Computed values

According to ωB97M-V//ωB97X-D3(BJ), the gas-phase dissociative ionization e⁻ + WCl5(SMe2) → WCl5 + Me2S⁺ + 2 e⁻ (remark: not checked against measurements) has a 0 K thermochemical threshold energy of 9.53 eV.
According to ωB97M-V//ωB97X-D3(BJ), the gas-phase dissociative ionization e⁻ + AlEt2Cl → AlEt2⁺ + Cl + 2 e⁻ (remark: not checked against measurements) has a 0 K thermochemical threshold energy of 11.27 eV.